Relaxed structures from a DFT study of these cases:
- tetrakis(tert-butoxo)hafnium adsorbed on 4H-SiC(0001), with one OH on each top Si atom
- the reaction O-H* + Hf(OtBu)4 → O-Hf(OtBu)3* + tBuOH (Hf(OtBu)4 = tetrakis(tert-butoxo)hafnium) on 4H-SiC(0001), with one OH on each top Si atom

They can include metastable forms and reference structures, such as a clean host or a free molecule. Learned potentials proposed many of the starting structures, and made any amorphous part.

A slab (C104H80HfO26Si88), relaxed in r2SCAN+rVV10 with the first 66 atoms held:
299
Lattice="14.0911 0 0 -4.026 12.7843 0 0 0 35" pbc="T T F"
H 0 0 6
H 3.02 0.581 6
H 6.039 1.162 6
H 9.059 1.743 6
H 12.078 2.324 6
H 1.007 2.905 6
H 4.026 3.486 6
H 7.046 4.068 6
H 10.065 4.649 6
H -1.006 5.23 6
H 2.013 5.811 6
H 5.033 6.392 6
H 8.052 6.973 6
H 11.072 7.554 6
H 0 8.135 6
H 3.02 8.716 6
H 6.039 9.297 6
H 9.059 9.878 6
H -2.013 10.46 6
H 1.007 11.041 6
H 4.026 11.622 6
H 7.046 12.203 6
C 0 0 7.098
C 3.02 0.581 7.098
C 6.039 1.162 7.098
C 9.058 1.743 7.098
C 12.078 2.324 7.098
C 1.006 2.906 7.098
C 4.026 3.487 7.098
C 7.046 4.068 7.098
C 10.065 4.649 7.098
C -1.006 5.23 7.098
C 2.013 5.811 7.098
C 5.032 6.392 7.098
C 8.052 6.973 7.098
C 11.072 7.554 7.098
C 0 8.136 7.098
C 3.02 8.717 7.098
C 6.039 9.298 7.098
C 9.058 9.879 7.098
C -2.013 10.46 7.098
C 1.006 11.041 7.098
C 4.026 11.622 7.098
C 7.046 12.203 7.098
Si 9.394 0 7.729
Si 12.414 0.581 7.729
Si 1.342 1.162 7.729
Si 4.362 1.743 7.729
Si 7.381 2.324 7.729
Si 10.4 2.906 7.729
Si -0.671 3.487 7.729
Si 2.348 4.068 7.729
Si 5.368 4.649 7.729
Si 8.388 5.23 7.729
Si 11.407 5.811 7.729
Si 0.336 6.392 7.729
Si 3.355 6.973 7.729
Si 6.374 7.554 7.729
Si 9.394 8.136 7.729
Si -1.678 8.717 7.729
Si 1.342 9.298 7.729
Si 4.362 9.879 7.729
Si 7.381 10.46 7.729
Si 10.4 11.041 7.729
Si -0.671 11.622 7.729
Si 2.348 12.203 7.729
C 9.395 -0.001 9.617
C 12.413 0.582 9.617
C 1.343 1.161 9.617
C 4.361 1.744 9.617
C 7.381 2.324 9.617
C 10.4 2.907 9.617
C -0.67 3.486 9.617
C 2.348 4.069 9.617
C 5.369 4.648 9.617
C 8.387 5.231 9.617
C 11.408 5.81 9.617
C 0.335 6.393 9.617
C 3.356 6.973 9.617
C 6.374 7.555 9.617
C 9.395 8.135 9.617
C -1.679 8.718 9.617
C 1.342 9.297 9.617
C 4.361 9.88 9.617
C 7.382 10.459 9.617
C 10.4 11.042 9.617
C -0.671 11.621 9.617
C 2.348 12.204 9.617
Si -0.001 0.001 10.246
Si 3.02 0.58 10.246
Si 6.038 1.163 10.246
Si 9.059 1.742 10.246
Si 12.077 2.325 10.245
Si 1.007 2.904 10.245
Si 4.025 3.487 10.246
Si 7.046 4.066 10.245
Si 10.064 4.65 10.246
Si -1.006 5.229 10.245
Si 2.012 5.812 10.246
Si 5.033 6.391 10.245
Si 8.051 6.974 10.245
Si 11.072 7.553 10.246
Si -0.001 8.137 10.246
Si 3.02 8.715 10.245
Si 6.038 9.298 10.245
Si 9.059 9.878 10.245
Si -2.015 10.461 10.246
Si 1.007 11.04 10.246
Si 4.025 11.623 10.245
Si 7.046 12.202 10.245
C -0.002 0.003 12.129
C 3.023 0.578 12.13
C 6.037 1.165 12.13
C 9.062 1.74 12.129
C 12.076 2.327 12.129
C 1.01 2.902 12.128
C 4.024 3.489 12.13
C 7.048 4.064 12.129
C 10.063 4.652 12.129
C -1.004 5.226 12.128
C 2.011 5.814 12.129
C 5.035 6.389 12.128
C 8.05 6.976 12.128
C 11.075 7.551 12.129
C -0.002 8.138 12.129
C 3.022 8.713 12.128
C 6.037 9.3 12.127
C 9.062 9.875 12.129
C -2.015 10.463 12.129
C 1.009 11.038 12.128
C 4.024 11.625 12.128
C 7.049 12.2 12.128
Si 7.713 0.586 12.764
Si 10.74 1.157 12.764
Si -0.339 1.747 12.764
Si 2.688 2.32 12.765
Si 5.7 2.909 12.766
Si 8.727 3.482 12.765
Si 11.739 4.072 12.764
Si 0.674 4.643 12.763
Si 3.687 5.234 12.764
Si 6.714 5.805 12.762
Si 9.726 6.396 12.764
Si -1.338 6.968 12.764
Si 1.674 7.559 12.764
Si 4.701 8.131 12.763
Si 7.713 8.721 12.763
Si 10.74 9.293 12.764
Si -0.34 9.883 12.764
Si 2.687 10.455 12.763
Si 5.7 11.045 12.762
Si 8.727 11.617 12.763
Si -2.352 12.207 12.765
Si 0.675 12.779 12.765
C 7.703 0.59 14.655
C 10.743 1.146 14.657
C -0.35 1.751 14.656
C 2.691 2.309 14.657
C 5.689 2.913 14.658
C 8.729 3.471 14.657
C 11.728 4.075 14.656
C 0.676 4.632 14.652
C 3.676 5.238 14.657
C 6.717 5.795 14.652
C 9.716 6.4 14.655
C -1.336 6.957 14.656
C 1.663 7.563 14.657
C 4.704 8.12 14.654
C 7.703 8.724 14.655
C 10.743 9.281 14.656
C -0.35 9.887 14.655
C 2.69 10.444 14.653
C 5.69 11.048 14.652
C 8.729 11.607 14.654
C -2.363 12.211 14.657
C 0.678 12.768 14.658
Si 14.07 0.006 15.265
Si 3.023 0.559 15.267
Si 6.019 1.167 15.267
Si 9.062 1.721 15.266
Si 12.057 2.33 15.266
Si 1.01 2.883 15.265
Si 4.005 3.493 15.268
Si 7.049 4.046 15.265
Si 10.044 4.655 15.266
Si -1.003 5.207 15.264
Si 1.989 5.817 15.261
Si 5.037 6.371 15.262
Si 8.031 6.979 15.261
Si 11.075 7.532 15.266
Si -0.022 8.142 15.266
Si 3.025 8.695 15.265
Si 6.019 9.304 15.263
Si 9.063 9.857 15.264
Si -2.034 10.466 15.266
Si 1.01 11.017 15.266
Si 4.006 11.628 15.258
Si 7.049 12.18 15.264
O 2.994 0.437 16.916
O 5.895 1.158 16.917
O 9.034 1.6 16.915
O 11.93 2.32 16.914
O 0.984 2.762 16.914
O 3.875 3.479 16.917
O 7.014 3.925 16.915
O 9.921 4.649 16.916
O -1.027 5.083 16.914
O 1.846 5.792 16.907
O 5.018 6.253 16.911
O 7.899 6.955 16.908
O 11.045 7.407 16.916
O -0.152 8.128 16.914
O 3.007 8.574 16.914
O 5.895 9.298 16.913
O 9.029 9.739 16.91
O -2.161 10.453 16.915
O 0.971 10.888 16.914
O 3.88 11.607 16.902
O 7.013 12.052 16.912
O 9.915 12.778 16.914
H 3.837 0.685 17.327
H 0.217 0.791 17.327
H 9.879 1.844 17.326
H 6.258 1.96 17.324
H 1.832 3.001 17.32
H 12.295 3.119 17.325
H 7.849 4.188 17.333
H 4.241 4.272 17.339
H -0.175 5.322 17.313
H 10.291 5.45 17.32
H 5.875 6.477 17.309
H 2.207 6.578 17.344
H -2.203 7.658 17.326
H 8.257 7.744 17.343
H 3.858 8.811 17.317
H 0.214 8.923 17.333
H 9.866 9.992 17.33
H 6.261 10.101 17.316
H 1.802 11.14 17.346
H -1.786 11.246 17.329
H 7.851 12.298 17.333
H 4.263 12.385 17.335
H 1.918 7.882 19.144
H 7.372 8.74 19.1
H 3.676 6.028 19.166
H 2.904 10.55 19.192
H 5.275 11.473 19.237
H 9.017 8.149 19.434
H 2.26 12.194 19.392
H 8.704 0.343 19.486
H 2.431 4.814 19.513
H 6.36 6.442 19.46
H 0.643 6.693 19.477
H 7.99 5.789 19.709
C 1.384 7.351 19.936
C 8.102 8.54 19.888
C 2.614 11.307 19.924
C 3.119 5.531 19.965
C 4.965 12.2 19.99
C 7.132 6.247 20.207
H 8.339 9.486 20.379
H 0.86 8.092 20.544
H 1.796 10.908 20.527
H 3.83 4.991 20.594
H 5.819 12.41 20.637
C 2.366 6.565 20.799
C 3.809 11.641 20.815
H 6.729 5.542 20.937
C 7.523 7.552 20.896
O 3.31 7.473 21.325
O 4.246 10.451 21.431
H 7.089 0.785 21.477
O 6.36 8.124 21.451
H 0.9 5.182 21.604
H 9.432 6.837 21.645
C 3.404 12.626 21.908
C 1.644 5.896 21.964
C 8.514 7.29 22.026
Hf 4.617 8.669 22.046
H 8.769 8.227 22.525
H 2.596 12.206 22.51
H 8.279 0.044 22.563
H 2.36 5.365 22.595
H 1.139 6.648 22.573
H 8.072 6.616 22.762
O 4.542 8.617 23.961
H 3.542 6.615 25.345
H 2.397 7.966 25.345
C 4.471 8.564 25.368
H 6.017 7.062 25.494
H 3.244 10.337 25.473
H 6.614 8.726 25.579
H 4.983 10.651 25.578
C 3.345 7.609 25.751
C 5.811 8.057 25.893
C 4.186 9.971 25.884
H 3.25 7.528 26.836
H 5.811 8.002 26.983
H 4.119 9.983 26.974

A slab (C104H80HfO26Si88), relaxed in r2SCAN+rVV10 with the first 66 atoms held:
299
Lattice="14.0911 0 0 -4.026 12.7843 0 0 0 35" pbc="T T F"
H 0 0 6
H 3.02 0.581 6
H 6.039 1.162 6
H 9.059 1.743 6
H 12.078 2.324 6
H 1.007 2.905 6
H 4.026 3.486 6
H 7.046 4.068 6
H 10.065 4.649 6
H -1.006 5.23 6
H 2.013 5.811 6
H 5.033 6.392 6
H 8.052 6.973 6
H 11.072 7.554 6
H 0 8.135 6
H 3.02 8.716 6
H 6.039 9.297 6
H 9.059 9.878 6
H -2.013 10.46 6
H 1.007 11.041 6
H 4.026 11.622 6
H 7.046 12.203 6
C 0 0 7.098
C 3.02 0.581 7.098
C 6.039 1.162 7.098
C 9.058 1.743 7.098
C 12.078 2.324 7.098
C 1.006 2.906 7.098
C 4.026 3.487 7.098
C 7.046 4.068 7.098
C 10.065 4.649 7.098
C -1.006 5.23 7.098
C 2.013 5.811 7.098
C 5.032 6.392 7.098
C 8.052 6.973 7.098
C 11.072 7.554 7.098
C 0 8.136 7.098
C 3.02 8.717 7.098
C 6.039 9.298 7.098
C 9.058 9.879 7.098
C -2.013 10.46 7.098
C 1.006 11.041 7.098
C 4.026 11.622 7.098
C 7.046 12.203 7.098
Si 9.394 0 7.729
Si 12.414 0.581 7.729
Si 1.342 1.162 7.729
Si 4.362 1.743 7.729
Si 7.381 2.324 7.729
Si 10.4 2.906 7.729
Si -0.671 3.487 7.729
Si 2.348 4.068 7.729
Si 5.368 4.649 7.729
Si 8.388 5.23 7.729
Si 11.407 5.811 7.729
Si 0.336 6.392 7.729
Si 3.355 6.973 7.729
Si 6.374 7.554 7.729
Si 9.394 8.136 7.729
Si -1.678 8.717 7.729
Si 1.342 9.298 7.729
Si 4.362 9.879 7.729
Si 7.381 10.46 7.729
Si 10.4 11.041 7.729
Si -0.671 11.622 7.729
Si 2.348 12.203 7.729
C 9.395 -0.001 9.617
C 12.413 0.582 9.617
C 1.343 1.161 9.617
C 4.361 1.744 9.617
C 7.382 2.323 9.617
C 10.399 2.906 9.617
C -0.671 3.486 9.617
C 2.348 4.068 9.617
C 5.369 4.648 9.617
C 8.387 5.231 9.617
C 11.407 5.81 9.617
C 0.335 6.393 9.617
C 3.356 6.972 9.617
C 6.374 7.555 9.617
C 9.394 8.135 9.617
C -1.679 8.717 9.617
C 1.343 9.297 9.617
C 4.361 9.88 9.617
C 7.381 10.459 9.617
C 10.4 11.041 9.617
C -0.67 11.621 9.617
C 2.348 12.204 9.617
Si -0.001 0 10.245
Si 3.02 0.579 10.245
Si 6.038 1.163 10.246
Si 9.059 1.742 10.246
Si 12.076 2.325 10.245
Si 1.007 2.904 10.245
Si 4.025 3.487 10.245
Si 7.046 4.066 10.246
Si 10.064 4.649 10.246
Si -1.006 5.228 10.245
Si 2.012 5.812 10.245
Si 5.033 6.39 10.246
Si 8.051 6.974 10.246
Si 11.072 7.553 10.245
Si -0.001 8.136 10.245
Si 3.02 8.715 10.245
Si 6.038 9.299 10.246
Si 9.059 9.877 10.245
Si -2.014 10.461 10.245
Si 1.007 11.04 10.245
Si 4.025 11.623 10.246
Si 7.046 12.202 10.246
C 14.089 0.002 12.128
C 3.023 0.577 12.128
C 6.037 1.164 12.129
C 9.061 1.739 12.129
C 12.075 2.327 12.128
C 1.01 2.901 12.128
C 4.024 3.489 12.129
C 7.049 4.064 12.129
C 10.063 4.651 12.129
C -1.004 5.226 12.128
C 2.011 5.813 12.127
C 5.036 6.388 12.129
C 8.05 6.976 12.129
C 11.074 7.55 12.129
C -0.003 8.138 12.127
C 3.023 8.713 12.128
C 6.037 9.3 12.129
C 9.061 9.875 12.129
C -2.015 10.463 12.128
C 1.01 11.037 12.128
C 4.024 11.624 12.129
C 7.048 12.199 12.129
Si 7.713 0.584 12.765
Si 10.74 1.157 12.765
Si -0.34 1.746 12.762
Si 2.688 2.319 12.763
Si 5.7 2.909 12.764
Si 8.727 3.481 12.765
Si 11.739 4.071 12.766
Si 0.675 4.643 12.762
Si 3.686 5.234 12.765
Si 6.714 5.805 12.765
Si 9.725 6.395 12.764
Si -1.338 6.968 12.763
Si 1.673 7.557 12.762
Si 4.702 8.13 12.764
Si 7.713 8.72 12.765
Si 10.74 9.293 12.763
Si -0.34 9.883 12.762
Si 2.688 10.454 12.764
Si 5.7 11.044 12.765
Si 8.727 11.617 12.764
Si -2.352 12.207 12.764
Si 0.675 12.779 12.764
C 7.702 0.588 14.656
C 10.742 1.146 14.657
C -0.351 1.749 14.651
C 2.691 2.308 14.654
C 5.689 2.913 14.655
C 8.729 3.469 14.656
C 11.729 4.075 14.659
C 0.677 4.632 14.653
C 3.676 5.238 14.657
C 6.717 5.794 14.658
C 9.715 6.398 14.655
C -1.335 6.957 14.655
C 1.663 7.561 14.652
C 4.705 8.119 14.655
C 7.703 8.724 14.657
C 10.742 9.282 14.653
C -0.35 9.887 14.653
C 2.69 10.443 14.656
C 5.689 11.048 14.657
C 8.729 11.606 14.656
C -2.362 12.211 14.656
C 0.677 12.767 14.656
Si 14.07 0.006 15.263
Si 3.023 0.559 15.266
Si 6.018 1.167 15.265
Si 9.062 1.72 15.266
Si 12.058 2.329 15.266
Si 1.009 2.881 15.256
Si 4.005 3.492 15.265
Si 7.049 4.044 15.266
Si 10.044 4.653 15.267
Si -1.002 5.208 15.265
Si 1.99 5.816 15.263
Si 5.036 6.369 15.266
Si 8.032 6.978 15.267
Si 11.074 7.532 15.26
Si -0.02 8.142 15.262
Si 3.024 8.692 15.259
Si 6.018 9.303 15.266
Si 9.062 9.856 15.265
Si -2.034 10.465 15.263
Si 1.01 11.017 15.264
Si 4.004 11.627 15.267
Si 7.049 12.18 15.266
O 13.95 0.001 16.913
O 2.998 0.439 16.916
O 5.892 1.156 16.914
O 9.031 1.595 16.914
O 11.931 2.306 16.915
O 0.965 2.748 16.901
O 3.878 3.478 16.912
O 7.02 3.92 16.914
O 9.912 4.631 16.914
O -1.021 5.094 16.916
O 1.853 5.809 16.914
O 5.003 6.247 16.915
O 7.908 6.97 16.916
O 11.027 7.411 16.905
O -0.137 8.142 16.911
O 2.989 8.561 16.905
O 5.894 9.293 16.916
O 9.037 9.738 16.915
O -2.161 10.45 16.913
O 0.972 10.889 16.913
O 3.877 11.616 16.916
O 7.02 12.055 16.914
H 3.847 0.681 17.32
H 0.219 0.811 17.309
H 9.87 1.849 17.328
H 6.261 1.954 17.325
H 1.79 3.007 17.341
H 12.318 3.084 17.345
H 7.864 4.165 17.325
H 4.242 4.272 17.332
H -0.174 5.353 17.315
H 10.288 5.413 17.347
H 5.839 6.502 17.334
H 2.196 6.62 17.322
H -2.246 7.687 17.346
H 8.279 7.769 17.323
H 3.826 8.798 17.333
H 0.194 8.964 17.308
H 9.881 9.995 17.319
H 6.259 10.094 17.323
H 1.813 11.123 17.336
H -1.79 11.245 17.329
H 7.859 12.312 17.327
H 4.238 12.418 17.325
H 11.723 5.679 19.131
H 1.566 8.786 19.095
H 2.078 4.077 19.202
H 3.43 7.07 19.243
H -1.285 7.981 19.25
H 2.416 2.33 19.305
H -0.405 3.637 19.293
H -0.176 1.887 19.441
H 10.098 6.335 19.434
H 11.188 8.695 19.44
H 2.641 10.077 19.65
H 4.557 8.327 19.781
C 2.238 3.239 19.886
C 11.014 5.971 19.909
C -0.242 2.822 20.002
C -2.051 8.267 19.974
C 1.958 9.289 19.979
C 3.814 7.598 20.117
H 3.133 3.449 20.476
H 10.773 5.089 20.505
H 1.129 9.747 20.522
H -1.628 9.035 20.625
H 12.99 2.767 20.673
C 1.031 3.077 20.807
H 4.31 6.871 20.764
C 11.627 7.051 20.798
C 2.675 8.279 20.872
O 1.74 7.289 21.244
H 1.417 0.999 21.295
O -1.306 6.514 21.4
O 0.865 4.28 21.525
H 9.739 7.874 21.483
C 1.27 1.951 21.808
C 10.655 7.452 21.903
H 3.925 9.729 21.896
Hf 0.458 6.089 22.022
C 3.195 8.954 22.138
H 2.156 2.165 22.408
H 0.413 1.857 22.478
H 10.392 6.581 22.507
H 11.115 8.198 22.554
H 2.368 9.412 22.684
H 3.671 8.217 22.787
O 0.492 6.237 23.94
H 12.346 5.08 24.776
H 0.409 3.799 24.938
H -1.779 6.813 25.131
C 0.181 5.918 25.282
C -1.337 5.859 25.424
H 1.888 4.608 25.474
C 0.806 4.564 25.608
H 0.323 7.976 25.916
H 1.841 7.073 26.039
C 0.76 7.011 26.175
H -1.628 5.64 26.453
H 0.593 4.271 26.638
H 0.552 6.805 27.227

A slab (C104H80HfO26Si88), relaxed in r2SCAN+rVV10 with the first 66 atoms held:
299
Lattice="14.0911 0 0 -4.026 12.7843 0 0 0 35" pbc="T T F"
H 0 0 6
H 3.02 0.581 6
H 6.039 1.162 6
H 9.059 1.743 6
H 12.078 2.324 6
H 1.007 2.905 6
H 4.026 3.486 6
H 7.046 4.068 6
H 10.065 4.649 6
H -1.006 5.23 6
H 2.013 5.811 6
H 5.033 6.392 6
H 8.052 6.973 6
H 11.072 7.554 6
H 0 8.135 6
H 3.02 8.716 6
H 6.039 9.297 6
H 9.059 9.878 6
H -2.013 10.46 6
H 1.007 11.041 6
H 4.026 11.622 6
H 7.046 12.203 6
C 0 0 7.098
C 3.02 0.581 7.098
C 6.039 1.162 7.098
C 9.058 1.743 7.098
C 12.078 2.324 7.098
C 1.006 2.906 7.098
C 4.026 3.487 7.098
C 7.046 4.068 7.098
C 10.065 4.649 7.098
C -1.006 5.23 7.098
C 2.013 5.811 7.098
C 5.032 6.392 7.098
C 8.052 6.973 7.098
C 11.072 7.554 7.098
C 0 8.136 7.098
C 3.02 8.717 7.098
C 6.039 9.298 7.098
C 9.058 9.879 7.098
C -2.013 10.46 7.098
C 1.006 11.041 7.098
C 4.026 11.622 7.098
C 7.046 12.203 7.098
Si 9.394 0 7.729
Si 12.414 0.581 7.729
Si 1.342 1.162 7.729
Si 4.362 1.743 7.729
Si 7.381 2.324 7.729
Si 10.4 2.906 7.729
Si -0.671 3.487 7.729
Si 2.348 4.068 7.729
Si 5.368 4.649 7.729
Si 8.388 5.23 7.729
Si 11.407 5.811 7.729
Si 0.336 6.392 7.729
Si 3.355 6.973 7.729
Si 6.374 7.554 7.729
Si 9.394 8.136 7.729
Si -1.678 8.717 7.729
Si 1.342 9.298 7.729
Si 4.362 9.879 7.729
Si 7.381 10.46 7.729
Si 10.4 11.041 7.729
Si -0.671 11.622 7.729
Si 2.348 12.203 7.729
C 9.395 -0.001 9.617
C 12.413 0.582 9.617
C 1.343 1.161 9.617
C 4.361 1.744 9.617
C 7.382 2.323 9.617
C 10.4 2.906 9.617
C -0.671 3.486 9.617
C 2.348 4.069 9.617
C 5.369 4.648 9.616
C 8.387 5.231 9.616
C 11.408 5.81 9.617
C 0.335 6.393 9.617
C 3.356 6.972 9.617
C 6.374 7.555 9.617
C 9.395 8.135 9.617
C -1.679 8.717 9.617
C 1.342 9.297 9.617
C 4.361 9.88 9.617
C 7.381 10.459 9.617
C 10.4 11.042 9.617
C -0.671 11.621 9.617
C 2.348 12.204 9.617
Si -0.001 0.001 10.246
Si 3.02 0.579 10.246
Si 6.038 1.163 10.246
Si 9.059 1.742 10.246
Si 12.077 2.325 10.245
Si 1.007 2.904 10.245
Si 4.025 3.487 10.245
Si 7.046 4.066 10.245
Si 10.064 4.65 10.245
Si -1.006 5.229 10.245
Si 2.012 5.812 10.245
Si 5.033 6.391 10.245
Si 8.051 6.974 10.245
Si 11.072 7.553 10.246
Si -0.001 8.136 10.246
Si 3.02 8.715 10.245
Si 6.038 9.298 10.245
Si 9.059 9.877 10.246
Si -2.014 10.461 10.246
Si 1.007 11.04 10.246
Si 4.024 11.623 10.245
Si 7.046 12.202 10.246
C -0.002 0.002 12.129
C 3.023 0.577 12.129
C 6.037 1.164 12.129
C 9.062 1.739 12.129
C 12.076 2.326 12.128
C 1.01 2.902 12.128
C 4.024 3.489 12.128
C 7.049 4.064 12.128
C 10.062 4.652 12.128
C -1.003 5.227 12.128
C 2.011 5.814 12.129
C 5.036 6.388 12.128
C 8.05 6.975 12.128
C 11.075 7.551 12.129
C -0.003 8.138 12.129
C 3.022 8.713 12.129
C 6.036 9.3 12.128
C 9.062 9.875 12.128
C -2.015 10.463 12.129
C 1.009 11.037 12.129
C 4.023 11.625 12.128
C 7.049 12.199 12.129
Si 7.713 0.585 12.764
Si 10.74 1.156 12.765
Si -0.339 1.747 12.763
Si 2.688 2.32 12.762
Si 5.7 2.909 12.763
Si 8.727 3.481 12.764
Si 11.738 4.071 12.762
Si 0.675 4.644 12.764
Si 3.687 5.234 12.763
Si 6.714 5.805 12.764
Si 9.726 6.396 12.764
Si -1.338 6.968 12.764
Si 1.673 7.558 12.764
Si 4.701 8.13 12.764
Si 7.712 8.72 12.763
Si 10.74 9.292 12.764
Si -0.34 9.882 12.765
Si 2.688 10.455 12.765
Si 5.699 11.044 12.763
Si 8.727 11.616 12.764
Si -2.352 12.207 12.765
Si 0.675 12.779 12.764
C 7.703 0.589 14.656
C 10.744 1.145 14.658
C -0.349 1.751 14.653
C 2.69 2.309 14.652
C 5.69 2.913 14.654
C 8.73 3.47 14.655
C 11.727 4.075 14.652
C 0.677 4.634 14.656
C 3.677 5.237 14.654
C 6.717 5.794 14.655
C 9.715 6.4 14.656
C -1.336 6.957 14.656
C 1.663 7.562 14.656
C 4.703 8.118 14.655
C 7.701 8.723 14.653
C 10.743 9.281 14.656
C -0.35 9.886 14.657
C 2.69 10.443 14.657
C 5.688 11.047 14.653
C 8.731 11.605 14.656
C -2.363 12.211 14.658
C 0.678 12.768 14.656
Si 14.07 0.007 15.265
Si 3.024 0.561 15.263
Si 6.019 1.168 15.265
Si 9.063 1.721 15.266
Si 12.059 2.331 15.262
Si 1.011 2.883 15.262
Si 4.006 3.492 15.261
Si 7.05 4.044 15.264
Si 10.044 4.654 15.263
Si -1.005 5.207 15.262
Si 1.993 5.817 15.264
Si 5.036 6.369 15.265
Si 8.03 6.979 15.265
Si 11.075 7.532 15.267
Si -0.021 8.141 15.266
Si 3.023 8.694 15.265
Si 6.017 9.303 15.264
Si 9.061 9.853 15.263
Si -2.035 10.466 15.267
Si 1.009 11.018 15.266
Si 4.005 11.627 15.264
Si 7.049 12.177 15.263
O 13.938 0.003 16.914
O 2.994 0.446 16.91
O 5.894 1.159 16.914
O 9.028 1.598 16.915
O 11.944 2.328 16.912
O 0.978 2.764 16.911
O 3.882 3.475 16.908
O 7.023 3.921 16.914
O 9.914 4.639 16.911
O -1.053 5.078 16.909
O 1.876 5.81 16.914
O 5.009 6.245 16.914
O 7.902 6.97 16.913
O 11.048 7.411 16.916
O -0.145 8.129 16.916
O 2.996 8.569 16.914
O 5.888 9.291 16.912
O 9.019 9.72 16.909
O -2.164 10.446 16.914
O 0.978 10.894 16.915
O 3.879 11.617 16.913
O 7.012 12.04 16.91
H 3.833 0.697 17.329
H 0.193 0.81 17.326
H 9.864 1.846 17.341
H 6.253 1.962 17.322
H 1.813 3.029 17.329
H 12.298 3.14 17.31
H 7.868 4.168 17.322
H 4.254 4.268 17.326
H -0.221 5.315 17.347
H 10.284 5.431 17.332
H 5.853 6.492 17.323
H 2.239 6.616 17.315
H -2.197 7.654 17.324
H 8.261 7.774 17.322
H 3.84 8.816 17.323
H 0.218 8.93 17.324
H 9.852 9.962 17.343
H 6.254 10.091 17.324
H 1.819 11.146 17.329
H -1.803 11.237 17.345
H 7.849 12.28 17.336
H 4.248 12.417 17.321
H 11.386 0.947 19.068
H 9.741 11.339 19.05
H -2.18 12.613 19.128
H -0.002 3.874 19.2
H 9.695 0.558 19.432
H 2.294 2.834 19.446
H 11.007 3.402 19.362
H 0.59 5.537 19.395
H 2.946 4.486 19.461
H 10.57 9.851 19.562
H 9.293 3.115 19.701
H -1.294 11.171 19.669
C 10.681 0.727 19.872
C 0.25 4.646 19.931
C 10.058 10.751 19.913
C -1.878 12.033 20.002
C 2.559 3.678 20.087
C 10.286 3.185 20.153
H 6.974 12.593 20.371
H -0.652 4.899 20.493
H 9.172 10.451 20.476
H -1.239 12.664 20.624
H 3.347 3.349 20.767
C -3.111 11.594 20.789
C 10.657 1.887 20.862
H 10.29 4.017 20.86
C 1.336 4.136 20.875
O -3.819 12.754 21.173
O 11.956 2.036 21.398
H 2.149 6.081 21.394
O 0.83 3.022 21.581
H 8.669 1.512 21.653
H -2.165 9.92 21.796
C 1.716 5.209 21.889
Hf -0.374 1.589 22.025
C 9.696 1.605 22.013
C -2.709 10.833 22.048
H 0.834 5.528 22.447
H 9.974 0.675 22.515
H 2.446 4.811 22.596
H 10.494 10.563 22.622
H 9.738 2.416 22.741
H -2.069 11.456 22.676
O -0.392 1.341 23.927
C -0.362 1.447 25.334
H 1.691 2.114 25.347
H 0.503 3.424 25.265
H 12.13 2.899 25.371
H 11.588 1.218 25.488
H -3.105 12.507 25.532
H 9.256 12.137 25.598
C 0.72 2.453 25.714
C 12.358 1.924 25.805
C 14.046 0.068 25.905
H 0.781 2.574 26.798
H 12.325 2.01 26.893
H -0.008 0.094 26.995
